## Ba2CaAg2S4 (C2/m), (010) surface, 4.0 Å film
HSE12 results
EA: 1.66 eV

## (100)-oriented Ba4SbTe2Br surface (I4/mmm), 6.9 Å thin film
DFT (PBEsol) results
EA: 2.51 eV

## (110)-oriented Li2CaBr4 surface (C2/m), 12.1 Å thin film
DFT (r2SCAN) results
EA: 2.12 eV

## (100)-oriented high-pressure uranium(VI) oxide surface, 10.4 Å thin film
DFT (PBEsol) results
EA: 5.32 eV

## (11-20)-oriented lithium niobite surface (R3m), 10.1 Å thin film
DFT (PBEsol) results
EA: 2.80 eV

## (010)-oriented Zn5SSe2Te2 surface (Cm), 4.1 Å thin film
DFT (PBEsol) results
EA: 3.14 eV

## (010)-oriented GaAl3P2Sb2 surface (Cm), 4.1 Å thin film
DFT (PBEsol) results
EA: 3.82 eV

## BaCaAsF, (101) film, about 8 Å thick (on the ordered crystal's own axes)
EV93 results
EA: 1.86 eV

## Hf2PtS3Se3 (Cm), freestanding sheet, 2 monolayers
HSE06+D3 results
remark: doubtful
EA: 4.60 eV

## HfZrTiS6, Cl_S (next to 2 Hf and 1 Zr) in a sheet, doped with 3.33% chlorine
TM results
EA: 5.35 eV

## (11-20)-oriented magnesium zirconate surface (R-3), 5.3 Å thin film
OFR2 results
EA: 2.48 eV

## (001)-oriented RaAg2SiSe4 surface (I222), 8.4 Å thin film
HLE16 results
EA: 3.97 eV

## In3SeF7 (P3m1), sheet, 2 layers
DFT (LDA) results
remark: doubtful
EA: 4.90 eV

## (100)-oriented Cs2PbCl2At2 surface (I4/mmm), 11.3 Å thin film
HSEsol results
EA: 2.53 eV

## GdCuO2, thin (11-20)-oriented layer, about 7 Å thick, orientation given in the ordered crystal's axes, with lanthanum in place of the outermost gadolinium
DFT (r2SCAN) results
EA: 1.12 eV

## (010)-oriented ScBi2AlO6 surface (P2_1/c), 11.2 Å thin film
DFT (PBEsol) results
EA: 3.29 eV

## (10-10)-oriented MgCd2Se3 surface (P-3m1), 10.3 Å thin film
hybrid DFT (HSE06) results
EA: 4.23 eV

## (001)-oriented alpha-cristobalite germania surface, 9.0 Å thin film
DFT (r2SCAN) results
EA: 5.62 eV

## caesium borohydride, thin (001)-oriented layer, about 14 Å thick, orientation given in the ordered crystal's axes, with fluorine in place of the outermost hydrogen
BLYP results
EA: 0.70 eV

## (110)-oriented Ga2PAs surface (Pca2_1), 9.6 Å thin film
DFT (r2SCAN) results
EA: 4.20 eV

## (110)-oriented CsIF surface (I4/mmm), 12.3 Å thin film
hybrid DFT (HSE06) results
EA: 2.60 eV

## (100)-oriented hafnium germanate surface (P4/nbm), 5.1 Å thin film
r²SCAN+D3(BJ)-ATM results
EA: 3.56 eV

## (100)-oriented Sr2CoPtO6 surface (I4/m), 5.2 Å thin film
hybrid DFT (HSE06) results
remark: doubtful
EA: 5.23 eV

## (010)-oriented gadolinium pyrosilicate surface (P2_1/c), 11.0 Å thin film
DFT (r2SCAN) results
EA: 2.12 eV